First-principles data

compound & space group & system & functional & remark & result \\
\hline
orthorhombic molybdenum monoboride & - & neutral point defect V_B, B-rich & DFT (r2SCAN) & - & unrelaxed E_form 1.19 eV; ΔM_tot 0.0 μ_B \\
zirconium titanium palladium arsenide (Zr2TiPd4As4) & Pm & (100) slab, outermost layer Ti, subsurface Pd and, on the other side, outermost layer Pd, subsurface As, As, Pd, Zr, Zr, Pd, As, As, Pd and Ti & DFT (r2SCAN) & - & averaged surface energy E_surf 1.17 J/m²; directionally averaged mean tensile surface stress f -1.3 N/m \\
sphalerite zinc telluride & - & point defect Ta_Zn & DD-RSH-CAM & - & transition level ε(2+/3+) measured from the VBM 0.00 eV; transition level ε(2+/3+) measured down from the CBM 2.80 eV; transition level ε(+/2+) measured from the VBM 0.31 eV; transition level ε(+/2+) measured down from the CBM 2.49 eV; transition level ε(0/+) measured from the VBM 1.83 eV; transition level ε(0/+) measured down from the CBM 0.97 eV \\
3C-silicon carbide & F-43m & (B_C + Al_Si) complex & hybrid DFT (HSE06) & at or just beyond a band edge in HSE06 & transition level ε(0/+) measured from the VBM -0.03 eV; transition level ε(0/+) measured down from the CBM 2.26 eV \\
silver zinc aluminum telluride (AgZn2AlTe4) & I-42m & (101) slab, outermost layer a half layer of Ag, subsurface Te & r2SCAN+rVV10 & - & direction-averaged surface stress (tensile positive) 0.0 N/m \\
stannite CZGSe(110) surface & I-42m & outermost layer Cu2Se2, subsurface ZnGeSe2 and, on the other side, outermost layer ZnGeSe2, subsurface Cu2Se2 & DFT (r2SCAN) & - & averaged surface energy E_surf 0.48 J/m²; directionally averaged mean tensile surface stress f 0.7 N/m \\
laurionite-type barium hydroxide iodide & - & point defect Sm_Ba & hybrid DFT (HSE06) & 4f levels left out & transition level ε(−/+) measured from the VBM 4.23 eV; transition level ε(−/+) measured down from the CBM 1.04 eV \\
orthorhombic silicon diarsenide & Pbam & point defect O_As, Wyckoff position 4g (0.17, 0.29, 0) & r2SCAN+rVV10 with HSE06 band edges & - & ZPL (h⁺ capture at q = -1) 0.96 eV; relaxation energy for hole capture in charge state -1 0.28 eV; mean phonon energy Eph for capture of a hole by the -1 charge state 25 meV; S (Huang–Rhys, lower bound) for h⁺ capture at q = -1 11.2; classical activation barrier to radiationless hole capture at a centre of charge -1 0.40 eV; PL band maximum ħω_max for radiative capture of a VBM hole in charge state -1 0.67 eV \\
zinc tantalum oxide (Zn4Ta2O9) & P-3c1 & (10-10) slab, outermost layer Zn2O2, subsurface O, from the bulk band edges & hybrid DFT (HSE06) & - & electron affinity (EA) 2.5 eV \\
Er-Pd-Sn compound ErPdSn & Pnma & (100) slab, outermost layer Er, subsurface PdSn & DFT (r2SCAN) & - & Δz of surface Er (positive away from the slab center) -0.37 Å \\
CuGePS & R3m & F on S's site, in the growth that favours it most & r2SCAN with HSE06 band edges & - & defect formation energy of the +1 charge state for EF at the valence band edge 0.69 eV; defect formation energy of the -1 charge state for EF at the valence band edge 1.60 eV \\
Ni2.167Zn0.833V2O8 & Cmce & configurationally random alloy & hybrid DFT (HSE06) & - & calculated band-gap energy 4.0 eV \\